First-principles data

According to DFT-r2SCAN, As substituting for the Si of a Si dangling bond back-bonded to two N and one O, near the Si4O5N2/Si(001) interface (a-Si4O5N2 side of interface 1, d = 4.1 Å) (remark: one site in one model; one charge is only metastable; the same calculation in HSE06 missed its lab check) has a (0/-1) charge transition level above the Si VBM of 0.81 eV. At the TASK level, a regular Si-Si bond + F near the SiO2/Si(001) interface (model 2) (at a depth of 1.9 Å in the Si from interface 1) (remark: one site in one model; a metastable level in HSE06; the same calculation in HSE06 missed its lab check) shows a (+1/0) charge transition level above the Si VBM of 0.72 eV.